Simulation summary

zinc chloride (ZnCl2), freestanding sheet; hybrid DFT (HSE06); electron affinity χ: 2.46 eV